Formula  Space group  System  Method  Remark  Result
β-Si3N4  P63/m, hexagonal  point defect Pd_Si, net magnetization 1 μB (q = +1), 2 μB (q = 0)  HSE06  the spin is unsure; such barriers missed their lab check, and real ones can be far lower  ΔEb for hole capture, q = 0 (classical, from potential energy curves along the configuration coordinate) 0.02 eV; Eb (Marcus), hole capture, q = 0 0.02 eV
4H-SiC  -  H_i–C_Si pair, Si_k site, net magnetic moment 1 μB when the charge is 0 and 0 μB when it is -1  r²SCAN  such barriers missed their lab check, and real ones can be far lower  ΔEb for electron capture, q = 0 (classical, from potential energy curves along the configuration coordinate) 0.01 eV; electron capture barrier from Marcus theory (initial charge state 0) 0.02 eV; Eb (Marcus), hole capture, q = -1 1.14 eV
monoclinic HfO2  P21/c  Nb on Hf's site next to a vacancy of O, on the O site with 3 Hf neighbours at a mean 2.08 Å, net spin 0 μB at charge +3 and 1 μB at charge +2  HISS  the pair isn't bound at some charges; the host also self-traps holes; such barriers missed their lab check, and real ones can be far lower  ΔEb for hole capture, q = +2 (classical, from potential energy curves along the configuration coordinate) 1.49 eV; Eb (Marcus), hole capture, q = +2 1.21 eV
wurtzite AlN  P63mc  Zn on Al's site, net spin 1 μB at charge 0 and 0 μB at charge -1  r²SCAN  from an extrapolated curve; such barriers missed their lab check, and real ones can be far lower  ΔEb for hole capture, q = -1 (classical, from potential energy curves along the configuration coordinate) 0.02 eV